Crystal; Space group; Theory; Remark; Result
LaTiN2; P4/nmm; r2SCAN+rVV10, for the best-conducting or the mean polarisation; -; ħω at interband Im ε = 1 (best-conducting or mean polarization) 0.41 eV
TlVCl6(110) slab; C2/c; r2SCAN+rVV10; may be polar; surface energy per unit area 0.22 J m⁻²